Computed values

HSE06 ΔSCF on r2SCAN geometries predicts that the K_i–Sn_Si complex in alpha-quartz silicon dioxide (charge +1, atom: Sn with 4 O at 1.90 to 1.94 Å, part of the defect) (remark: such values missed their lab check, which had only other elements) has a Sn 3d binding energy minus that of tin substituting for silicon in charge state 0 of 1.07 eV.
PBEsol ΔSCF on r2SCAN geometries gives the V_Sn–F_O complex in alpha-stannous oxide (charge -1, atom: Sn with 3 O at 2.09 to 2.26 Å and 1 F at 2.34 Å, 2.3 Å from the defect) (remark: such values missed their lab check, which had only other elements) a Sn 3d BE shift vs. pristine crystal of -0.15 eV.
r2SCAN ΔSCF predicts that the Sn_Hf–Ba_Hf complex in baddeleyite-type hafnium dioxide (charge -2, atom: Sn with 6 O at 1.95 to 2.17 Å, part of the defect) (remark: such values missed their lab check, which had only other elements) has a Sn 3d binding energy minus that of tin substituting for hafnium in charge state 0 of -0.50 eV, a Sn 3d initial-state CLS vs. Sn_Hf (q = 0) of -0.54 eV and a core-hole screening contribution to the Sn 3d binding-energy shift with respect to substitutional Sn_Hf with charge 0 of 0.04 eV.
HSE06 ΔSCF on r2SCAN geometries predicts that the Sn_Ga–Al_Ga complex in GaN (gallium(III) nitride) (charge +1, atom: Sn with 4 N at 2.04 to 2.05 Å, part of the defect) (remark: such values missed their lab check, which had only other elements) has a Sn 3d binding energy minus that of tin substituting for gallium in charge state +1 of 0.00 eV.